First-principles data

Crystal & Symmetry & Case & Method & Remark & Result \\
\hline
α-cristobalite SiO2(101) surface with 4.9 single silanol groups per nm² & - & band of the C-C stretch of CH bonded to two C and Hf (the lower in wavenumber of 2 such; one mode per cell) at the reacting site after the step O-Hf(C5H5)(NMe2)2* → O-HfH(C5H5)(NMe2)* + MeN=CH2 (earlier: HfCp(NMe2)3 binds at O-H and loses NMe2 as HNMe2), 1.6 nm² cell & GGA-PBEsol & the product may have lower forms & average bond length for the stretching mode 1.419 angstrom \\
rhombohedral perovskite lanthanum aluminate & - & interstitial vanadium diffusion, path: the lowest for long-range travel along one line, charge +2 & GGA-PBEsol & not checked against measurements & activation energy for migration 0.94 eV \\
monoclinic hafnium oxide & - & H(i)-Nb(Hf) complex, charge -1, spin 1/2, about C1 symmetry, nucleus: Hf with 7 O at 2.07 to 2.26 Å, 3.5 Å from the atom with the most spin & HSE & - & net unpaired spin inside the atomic Voronoi polyhedron 0.003 electrons; integrated d spin density inside the atomic PAW sphere 0.003 electrons \\
InGaZnO4 glass & - & one Ne atom, at one cell's bottleneck, in a ring of 2 Ga, 2 In, 1 Zn and 5 O atoms, centred 1.79 Å from the nearest atom of the undisturbed glass, closest contact Ne to O 2.31 Å & r2SCAN on r2SCAN+rVV10 geometries & not checked against measurements; a learned potential made the glass; bonds of the glass change & Ea for permeation (highest transition state on the easiest route through the glass vs. the free gas) 2.25 eV; diffusion barrier (highest point on the lowest-barrier path through the glass, relative to the lowest-energy site) 1.63 eV \\
a single Zn adatom on bare MgO(100) & - & unreacted with the surface & GGA-PBEsol & the same calculation in r2SCAN+rVV10 missed its lab check & binding energy relative to the free atom (positive = bound) 0.19 eV \\
hydroxylated α-Al2O3(0001), with 15.3 bridging OH per nm² & - & reaction Fe(CO)5 → Fe(CO)4* + CO (neutral ligand's displacement), 1.37 nm² cell & transition-state theory on ωB97M-V//r2SCAN+rVV10 & not checked against measurements & base-10 logarithm of the per-site rate (s⁻¹, per free site) of barrier crossing from the gas at 1 Torr and 100 °C -13.3; base-10 logarithm of the per-site rate (s⁻¹, per free site) of barrier crossing from the gas at 1 Torr and 200 °C -10.1; base-10 logarithm of the per-site rate (s⁻¹, per free site) of barrier crossing from the gas at 1 Torr and 300 °C -8.0; base-10 logarithm of the per-site rate (s⁻¹, per free site) of barrier crossing from the gas at 1 Torr and 400 °C -6.5; log10(k/s⁻¹) from the adsorbed state at 100 °C -9.1; log10(k/s⁻¹) from the adsorbed state at 200 °C -4.3 \\
O vacancy near the interface of SiO2 on a Si0.75Ge0.25(001) layer strained to the Si lattice & - & 2.0 Å into the amorphous SiO2 from interface 1, total charge 0, reaction: Si-Si + NH3 → Si-NH2 + H-Si & r2SCAN + harmonic transition-state theory & one path at one site in one model; an end point may not be fully relaxed; may include a change elsewhere in the stack; more than one step, with one saddle converged; only H's modes are counted, with one too many at the saddle; no tunnelling; not checked against measurements & forward-rate isotope ratio, H over D, at T = 125 °C 1.7; forward-rate isotope ratio, H over D, at T = 400 °C 1.3 \\
free-standing (112) slab of tetragonal (P42/nmc) ZrO2 with 8 cation layers & - & indexed on a 3.6 × 3.6 × 5.2 Å cell, in-plane lattice relaxed, with areas as cut, bare & r2SCAN on r2SCAN+rVV10 geometries & not checked against measurements; the film left that phase as it relaxed, and what it became depends on the search & slab energy in excess of the bulk crystal divided by the total area of both surfaces 1.055 J/m^2; total energy relative to the bulk m-phase (P21/c) 384.3 meV per cation \\
reaction SiHCl3* → SiHCl2* + Cl* on Si-terminated CoSi2(111) precovered with 2.7 Me-amd per nm² & - & 1.49 nm² cell, Me-amd: N,N'-dimethylacetamidinate & harmonic transition-state theory on r2SCAN+rVV10//rev-vdW-DF2 & the same calculation in rev-vdW-DF2 missed its lab check on clean surfaces' barriers; the layer has a lower arrangement that the search missed; the barrier may be too low, as DFT didn't follow the whole path & log10(kf/s⁻¹) at 200 °C 3.0; log10(kf/s⁻¹) at 300 °C 4.9; log10(kf/s⁻¹) at 400 °C 6.2; log10(sr) at 300 °C, with sr the reactive sticking coefficient without blocking by the layer -7.8 \\
(0001) twin boundary in WC-type TaN & - & pulled along its normal at 0 K with the lateral lattice held, 16-site bicrystal 2.9 Å across at its narrowest with boundaries 11 Å apart, 520 eV cutoff, strain counted from the clean bicrystal's length, tension positive & RPBE & - & normal stress at 0% elongation 0.1 GPa; normal stress at 3% elongation 20.3 GPa; normal stress at 6% elongation 37.4 GPa; normal stress at 9% elongation 51.8 GPa; normal stress at 12% elongation 63.8 GPa; normal stress at 15% elongation 73.7 GPa \\
bixbyite indium oxide & - & Te(O), net spin 0 μB at charge +4 and 1 μB at charge +3 & DD-r2SCAN & it has rearranged away from the named sites; one charge is never the lowest (negative U); from an extrapolated curve; such values missed their lab check & Franck–Condon relaxation energy in charge state +3 after a vertical transition from charge state +4 1.19 eV; S (q = +3, from the q = +4 geometry) 47 \\
pristine β-Si3N4(0001) & - & C atom (bonded to 3 H and C; C-C 1.53 Å; one of 3 alike) of intact adsorbed W(NtBu)2(NMe2)2, coverage 0.67 per nm² & PBEsol ΔSCF on r2SCAN+rVV10 geometries & its lab check passed, but had no case like this; the surface is metastable, as it has a lower form; partly dissociated, with a bond stretched by over 18% & binding energy Eb of the carbon 1s level with respect to the vacuum level of the surface without adsorbates (calibrated to one measured line) 290.07 eV \\
an intermediate of the gas-phase ligand exchange Ru(CH2CHCH2)2(cod) + AlCl3 → Ru(CH2CHCH2)(cod)Cl + Al(CH2CHCH2)Cl2 & - & singlet, with both the old and the new bonds; cod: 1,5-cyclooctadiene & PBE0-D3(BJ)//ωB97X-D3(BJ) & not checked against measurements & H_rel (298 K, separated reactants as zero) -58.5 kJ mol⁻¹ \\
near-interface In_P in the pseudomorphic In0.5Ga0.5As/InP(001) heterostructure & - & 2.1 Å into the InP from interface 1, at a site bonded to 4 In & HSE & one site in one model; this method missed its lab check & optical (vertical) defect level for charge 0 → -1, referenced to the valence band edge of In0.5Ga0.5As 0.80 eV; E(q = -1, geometry of q = 0) − E(q = -1, relaxed geometry) 0.32 eV; optical (vertical) defect level for charge -1 → 0, referenced to the valence band edge of In0.5Ga0.5As 0.29 eV; E(q = 0, geometry of q = -1) − E(q = 0, relaxed geometry) 0.20 eV; total mass-weighted displacement, 0/-1 3.9 amu^½ Å \\
a-InGaZnO (In:Ga:Zn = 5:1:6) & - & In atom (bonded to 5 O at 2.03 to 2.48 Å), defect-free, quenched sample 7 & LAK on r2SCAN geometries & such values missed their lab check, which had only other elements; a learned potential made the glass & ¹¹⁵In NQCC (C_Q) 301 MHz \\
threefold-coordinated (sp²) amorphous BN & - & reaction B-N + HCl → B-Cl + H-N of one molecule with one B-N bond, at one 1.44 Å bond picked for a low transition state, with the attacked B bonded to 3 N, and the leaving N to 3 B at angles of 106° and 112° to the bond & PBE0-D3(BJ) on r2SCAN+rVV10 geometries & barely checked against measurements; the glass is a bond-switching model; probably about 0.2 eV too low, to judge by coupled cluster on molecules; the highest of 2 saddles & saddle-point energy (isolated molecule + pristine glass taken as zero) -0.45 eV \\
gaseous Y(SiH3)3 & - & name: tris(silyl)yttrium & binary-encounter-Bethe (BEB) theory on G0W0 levels//ωB97X-D3(BJ) & not checked against measurements & total EI cross section (70 eV) 20.4 Å²; total EI cross section (100 eV) 18.7 Å²; total EI cross section (200 eV) 13.5 Å²; total EI cross section (500 eV) 7.42 Å²; total EI cross section (1000 eV) 4.37 Å² \\
tungsten disilicide (WSi2) & #139 & free-standing (110) nanofilm (thickness 2.95 nm), 13 atomic layers & r²SCAN & this method missed its lab check on elements' work functions & work function Φ 4.20 eV \\
beta-gallium oxide & #12 & Ag(Ga), charge 0, spin 1, on the Ga site with 6 O at a mean 2.00 Å, about Cs symmetry, nucleus: Ag with 6 O at 2.08 to 2.18 Å, part of the defect and with the most spin & DD-PBE0 on HSE06 geometries & transition-metal guests' couplings missed their lab check; the orbital term is left out, and may be large & silver-107 anisotropic hyperfine interaction parameter b (with A∥ = a + 2b) 3.03 MHz \\
zirconium disilicide (ZrSi2) & #63 & Pd diffusing by the vacancy mechanism, on Si's site, paired with a vacancy of Si, axes c < a < b & optB86b-vdW on r2SCAN geometries & the same calculation in r2SCAN missed its lab check & activation energy of diffusion at a fixed vacancy concentration 1.57 eV \\
gallium antimonide (GaSb) & - & Ag(i), in the growth that favours it most, with chemical potentials relative to the elements of 0 eV for Ag & r2SCAN+rVV10 with HSE06 band edges + a hydrogenic model with r2SCAN's band mass & an unsure finite-size correction; a lower state may be missing; not checked against measurements & defect formation energy of the 0 charge state for EF at the valence band edge 1.91 eV \\
reaction Cu(hfac)(cod)(g) + 2 Al(C2H5)3(g) → CuAl(s) + Al(C2H5)2(hfac)(g) + cod(g) + 2 C2H4(g) + 2 C2H6(g) & - & cod: 1,5-cyclooctadiene, hfac: hexafluoroacetylacetonate & ωB97M-V with measured sublimation enthalpies and rev-vdW-DF2's formation energy of the solid & this method missed its lab check & reaction enthalpy ΔH at T = 298 K -2.12 eV \\
HfO2/SiO2 on Si(001) & - & O atom (bonded to 3 Hf at 2.04 to 2.10 Å; 2.5 Å from the defect's centre; 3.3 Å into the amorphous HfO2 from the SiO2/HfO2 interface nearest the channel's upper face) at an O vacancy (charge 0; 1.1 Å into the amorphous HfO2 from the SiO2/HfO2 interface nearest the channel's upper face) in a stack & HSE & one small model of the interface & net charge on O from ground-state IAO population analysis -0.73 e \\
the aqueous cleavage of the Ge-Ge bond of Ge(GeH3)(OH)F-GeH3 (a cluster model of germanium) by HF2⁻ & - & 3 further explicit waters, etchant at 1 mol/L, associative path & r2SCAN-D4/SMD//B3LYP-D4 & this method missed its lab check; the vibrations don't confirm a saddle & G_rel of the 1st TS (Ge–F formation with 2-fold H transfer, 25 °C, separated reactants as reference) 25.8 kJ mol⁻¹ \\
bare Ni(111) & - & ordered monolayer of the thiol C10H5F17S (R-SH → RS* + ½ H2, R = 1H,1H,2H,2H-perfluorodecyl), 2.4 molecules per nm², 1 per cell & rev-vdW-DF2 & this kind of calculation missed its lab check; such tilts were far too large & chain tilt angle from the surface normal 56 ° \\
wurtzite GaN & P63mc & P on N's site next to a vacancy of N, net spin 0 μB at charge +1 and 1 μB at charge 0, in a metastable form at charge +1 & HSE & such energies were too low in their lab check & optical ionization energy (vertical) for electron detrapping from charge 0 1.29 eV; Eem^vert (h⁺ capture, initial q = 0) 1.92 eV \\
gallium zinc oxide (amorphous, 5 Ga per 1 Zn) & - & Ga atom (bonded to 4 O; 3.63 Å from the defect) at interstitial H (charge -1; as H on metal; nearest metals Ga at 1.7 Å, Ga at 1.9 Å, Ga at 2.7 Å, Ga at 3.3 Å and Ga at 3.4 Å) & HSE06 on r2SCAN geometries & such values missed their lab check; a learned potential made the glass; usually not the lowest form at this charge & ⁷¹Ga QCC (C_Q) -8.8 MHz \\
Si dangling bond (backed by three O) with added H near the interface of SiO2 on Si(001) under 1.5% biaxial compression & - & 3.3 Å into the amorphous SiO2 from interface 2 & r²SCAN & one site in one model; a lower structure may be missing; the same calculation in HSE06 missed its lab check & energy change on passivation, with atoms exchanged with H2 molecules and the Fermi level at the centre of the silicon band gap (negative if energy is released) -1.87 eV \\
Pca2_1 Hf0.5Zr0.5O2(001) ferroelectric capacitor with RuAl(110) top and bottom electrodes in short circuit & - & 8 cation planes thick, ordered alloy, CsCl-type RuAl strained to fit the film, abrupt single-domain model, polarization counted from cubic fluorite, with 1 O removed for each outermost cation at its top interface, polarized toward the top interface & PBEsol on r2SCAN+rVV10 geometries & not checked against measurements; a band edge may be pinned at the Fermi level & out-of-plane E-field in the film (negative if depolarizing) -5.3 MV/cm \\
a-InGaZnO (In:Ga:Zn = 1:1:2) & - & O atom (bonded to 1 In, 1 Ga and 2 Zn at 1.87 to 2.17 Å), defect-free, quenched sample 8 & r2SCAN with semicore states & such values missed their lab check; a learned potential made the glass & ¹⁷O quadrupole coupling C_Q (eQV_zz/h) 1.89 MHz \\
amorphous In-Zn oxide (In:Zn = 1:1) & - & In atom (neighbours O at 2.07, 2.10, 2.11, 2.13 and 2.24 Å; nearest metal In at 3.07 Å), defect-free, quenched sample 6 & LAK ΔSCF on r2SCAN geometries & not checked against measurements; a learned potential made the glass & ΔEB(In 3d) with respect to the pristine-film In average -0.24 eV \\
otherwise H-covered Si(110) & - & band of the symmetric Ga-C stretch of CH3 bonded to Ga (one mode per cell) at the reacting site after the step Ga(CH3)3(g) → Ga(CH3)2* + CH3* (at two bonded surface atoms (bare Si and bare Si)), 1.3 nm² cell & GGA-PBEsol & not checked against measurements; the product may have lower forms & per-cell infrared absorption intensity for light polarized normal to the surface 12 km/mol \\